Calculated properties

Q: What does ωB97M-V//ωB97X-D3(BJ) give for the breakup of the free Ni(NH2)⁺ cation into a neutral Ni atom and the fragment ion NH2⁺ (remark: not checked against measurements; the double hybrid and the other functionals disagree)?
A: The energy of dissociation at 0 K is 6.37 eV.

Task: estimate the ωB97M-V//ωB97X-D3(BJ) result for the gas-phase dissociation SnCl3(NSi2H6)⁻ → SnCl2(NSi2H6) + Cl⁻ (remark: not checked against measurements).
Answer: energy of dissociation at 0 K 2.35 eV

Task: estimate the ωB97M-V//ωB97X-D3(BJ) result for the OH⁻ + Cu(OH) fragmentation channel of gas-phase Cu(OH)2⁻ (remark: not checked against measurements; the double hybrid and the other functionals disagree).
Answer: energy of dissociation at 0 K 3.76 eV

Q: What does ωB97M-V//ωB97X-D3(BJ) give for CHCl3⁺ → H⁺ + CCl3 in the gas phase (remark: not checked against measurements; may be wrong, to judge by measurements)?
A: The energy of dissociation at 0 K is 6.33 eV.

Task: estimate the ωB97M-V//ωB97X-D3(BJ) result for the gas-phase dissociation HfMeCl⁺ → HfCl + CH3⁺ (remark: not checked against measurements).
Answer: energy of dissociation at 0 K 5.82 eV

Task: estimate the ωB97M-V//ωB97X-D3(BJ) result for the gas-phase dissociation Fe(CO)3(OH2)⁺ → Fe(CO)2(OH2)⁺ + CO (remark: not checked against measurements; a ground state's spin is unsure).
Answer: energy of dissociation at 0 K 0.97 eV

Task: estimate the ωB97M-V//ωB97X-D3(BJ) result for the gas-phase dissociation BF3(NCMe)⁻ → BF3⁻ + MeCN (NCMe: acetonitrile) (remark: not checked against measurements).
Answer: energy of dissociation at 0 K 1.55 eV

Q: What does ωB97M-V//ωB97X-D3(BJ) give for the gas-phase dissociation GeMe3(CH2Ph)⁺ → GeMe2(CH2Ph) + CH3⁺ (remark: not checked against measurements)?
A: The energy of dissociation at 0 K is 5.40 eV.

Q: What does ωB97M-V//ωB97X-D3(BJ) give for the gas-phase dissociation CF3CH2CHF2⁻ (rearranged) → CHF2CH2CF2⁻ + F (parent molecule: 1,1,1,3,3-pentafluoropropane) (remark: not checked against measurements; the ion is at best metastable)?
A: The energy of dissociation at 0 K is 3.69 eV.

Q: What does ωB97M-V//ωB97X-D3(BJ) give for the gas-phase dissociation MoCp(CO)⁺ → Mo(CO) + Cp⁺ (remark: not checked against measurements)?
A: The energy of dissociation at 0 K is 6.10 eV.

Q: What does ωB97M-V//ωB97X-D3(BJ) give for the gas-phase dissociation PH(iPr)⁺ (rearranged) → PH⁺ + iPr (remark: not checked against measurements)?
A: The energy of dissociation at 0 K is 5.00 eV.

Task: estimate the ωB97M-V//ωB97X-D3(BJ) result for the gas-phase dissociation BMe2I⁻ → BMeI⁻ + CH3 (remark: not checked against measurements; the ion is at best metastable).
Answer: energy of dissociation at 0 K 3.37 eV

Q: What does ωB97M-V//ωB97X-D3(BJ) give for SOF2⁺ → F⁺ + SOF in the gas phase (remark: not checked against measurements)?
A: The energy of dissociation at 0 K is 9.27 eV.

Task: estimate the ωB97M-V//ωB97X-D3(BJ) result for gas-phase fragmentation of the GaFI⁻ anion to GaI⁻ and atomic fluorine (remark: not checked against measurements).
Answer: energy of dissociation at 0 K 5.86 eV

Q: What does ωB97M-V//ωB97X-D3(BJ) give for the gas-phase dissociation Ga(acac)2⁺ → Ga(acac) + acac⁺ (rearranged) (acac: acetylacetonato) (remark: not checked against measurements)?
A: The energy of dissociation at 0 K is 5.59 eV.

Q: What does ωB97M-V//ωB97X-D3(BJ) give for the gas-phase dissociation FeCpH(CO)⁺ (rearranged) → FeCpH⁺ (rearranged) + CO (remark: not checked against measurements)?
A: The energy of dissociation at 0 K is 1.43 eV.

Task: estimate the ωB97M-V//ωB97X-D3(BJ) result for the gas-phase dissociation ZnEt(SH)⁺ → Zn(SH) + C2H5⁺ (remark: not checked against measurements).
Answer: energy of dissociation at 0 K 1.83 eV

Task: estimate the ωB97M-V//ωB97X-D3(BJ) result for the gas-phase dissociation BMe2(NH3)⁺ → BMe(NH3)⁺ + CH3 (remark: not checked against measurements).
Answer: energy of dissociation at 0 K 5.05 eV

Task: estimate the ωB97M-V//ωB97X-D3(BJ) result for ZnCl2(PH3)⁻(g, loosely bound complex) → ZnCl2⁻(g) + PH3(g) (remark: not checked against measurements).
Answer: energy of dissociation at 0 K 0.16 eV

Q: What does ωB97M-V//ωB97X-D3(BJ) give for gas-phase fragmentation of the SnHBr⁻ anion to SnH⁻ and atomic bromine (remark: not checked against measurements)?
A: The energy of dissociation at 0 K is 3.62 eV.

Q: What does ωB97M-V//ωB97X-D3(BJ) give for the gas-phase dissociation SiH2(NHtBu)2⁺ → SiH(NHtBu)2⁺ + H (remark: not checked against measurements)?
A: The energy of dissociation at 0 K is 1.15 eV.

Task: estimate the ωB97M-V//ωB97X-D3(BJ) result for the gas-phase dissociation Nb(OEt)5⁺ → Nb(OEt)4⁺ + OEt (remark: not checked against measurements; a structure keeps a stray imaginary mode).
Answer: energy of dissociation at 0 K 0.64 eV

Task: estimate the ωB97M-V//ωB97X-D3(BJ) result for gas-phase fragmentation of the InH2Br⁻ anion to InH2⁻ and atomic bromine (remark: not checked against measurements).
Answer: energy of dissociation at 0 K 3.37 eV

Q: What does ωB97M-V//ωB97X-D3(BJ) give for the gas-phase dissociation C5F10O⁺ → i-C3F7 + CF3CO⁺ (parent molecule: perfluoro(3-methyl-2-butanone)) (remark: not checked against measurements)?
A: The energy of dissociation at 0 K is 0.69 eV.